1. tetragonal InPd₂Pt (P4/mmm): PBEsol bulk elastic modulus 191 GPa
2. monoclinic PtZrS₃Se (Cm): rVV10 bulk elastic modulus 38 GPa
3. NbMoS2Se2 (P-6m2): rVV10 bulk elastic modulus 51 GPa
4. orthorhombic BiZnI (Cmcm): PET-OMat-S+D3(BJ) (machine-learned potential) bulk elastic modulus 21 GPa
5. orthorhombic AlGaZnSc (Pmmm): SevenNet-l3i5 (machine-learned potential) bulk elastic modulus 76 GPa
6. tetragonal ordered LaTa₁.₅Nb₀.₅Ru₃ (I4mm): PBEsol bulk elastic modulus 153 GPa
7. monoclinic NbGaO₄ (C2/m): r2SCAN bulk elastic modulus 189 GPa
8. rhombohedral Pd₃Se₂ (R32): PBEsol bulk elastic modulus 108 GPa
9. Na2Li2Zn2Se3S (Cm): r2SCAN bulk elastic modulus 38 GPa
10. monoclinic ordered Ta₀.₅Nb₁.₅Ti₀.₅Hf₀.₅Si₂ (Pm): PBEsol bulk elastic modulus 193 GPa
11. monoclinic Mo₃TaCN (Cm): PBEsol bulk elastic modulus 294 GPa
12. orthorhombic K₂RbH₃ (Immm): PET-MAD-S 1.6 (machine-learned potential) bulk elastic modulus 12 GPa
13. MgScNS (P4/mmm): PBEsol bulk elastic modulus 125 GPa
14. tetragonal ordered NbTiGe₀.₅Si₀.₅ (P4mm): MACE-MPA-0 (machine-learned potential) bulk elastic modulus 153 GPa
15. monoclinic CdAg₂SiSSe₃ (Cm): SevenNet-0 (machine-learned potential) bulk elastic modulus 45 GPa
16. α-B (R-3m), at 10 GPa: PBEsol bulk elastic modulus 256 GPa [measured: B (phase not stated) at ambient pressure: bulk modulus 178 GPa (isothermal)]
17. tetragonal CdLaHg₄ (P4/mmm): HSE06 bulk elastic modulus 43 GPa
18. HfZrNbN3 (P63mc): PBEsol bulk elastic modulus 292 GPa
19. monoclinic ordered Hg₀.₅Zn₀.₅Se₀.₇₅Te₀.₂₅ (C2): PBEsol bulk elastic modulus 54 GPa
20. orthorhombic FeSr₂BaO₅ (Immm): PBEsol (remark: doubtful) bulk elastic modulus 112 GPa
21. hexagonal ordered Zr₀.₅Ti₀.₅Al₃ (P6̄m2): PBEsol bulk elastic modulus 107 GPa
22. monoclinic Au₃AgPd₆Sb₂ (Cm): PET-MAD-S 1.6 (machine-learned potential) bulk elastic modulus 126 GPa
23. LaLu3S4F4 (Imm2): PBEsol bulk elastic modulus 107 GPa
24. orthorhombic ordered Cd₀.₅Hg₀.₂₅Zn₀.₂₅Te₀.₅Se₀.₂₅S₀.₂₅ (Pmm2): Stillinger-Weber (force field) bulk elastic modulus 55 GPa
25. cubic AuCu₄Hf (F4̄3m): MACE-MPA-0 (machine-learned potential) bulk elastic modulus 152 GPa
26. La3Au3SbP2H3 (R3): PBEsol bulk elastic modulus 89 GPa
27. cubic RuCeBa₂O₆ (Fm3̄m): PBEsol bulk elastic modulus 153 GPa
28. tetragonal ZrScMg (I4mm): PET-MAD-S 1.6 (machine-learned potential) bulk elastic modulus 55 GPa
29. cubic ZnCo (Pm3̄m): MACE-MPA-0 (machine-learned potential) bulk elastic modulus 158 GPa
30. tetragonal Zn₂MgSe₃ (I4̄m2): optPBE-vdW bulk elastic modulus 51 GPa
31. tetragonal Ca₂Ba₂As₂O (I4/mmm): PET-OMAD-S (machine-learned potential) bulk elastic modulus 46 GPa
32. cubic Zn₃Hf (Pm3̄m): optB88-vdW bulk elastic modulus 103 GPa